crystal  symmetry  case  theory  remark  formation energy [eV]
InGa4AlSb6  Pm  neutral Sb-on-Ga antisite (site 2 of 4), 24-atom cell, from the pure elements  r2SCAN+D4  doubtful: it includes the strain energy of another functional's geometry  1.8
Ti3CoAl8  P2/m  neutral Ti vacancy (next to 12 Al), 24-atom cell, from the pure elements  HSE06  doubtful: it includes the strain energy of another functional's geometry  2.5
rhombohedral CuInTe2  R3m  neutral Cu self-interstitial, 28-atom cell, from the pure elements  MS-PBEl  doubtful: it includes the strain energy of another functional's geometry  0.8
tetragonal AlCuRh2  P4/mmm  neutral Al-on-Rh antisite defect, 32-atom cell, from the pure elements  r2SCAN  -  -0.4